DFT results

YZn2Al in Cmcm, #63
functional: DFT-r2SCAN
Y 4d PDOS at E_F (states/eV/Y atom): 1.07
Zn 3d PDOS at E_F (states/eV/Zn atom): 0.013
Al 3p PDOS at E_F (states/eV/Al atom): 0.37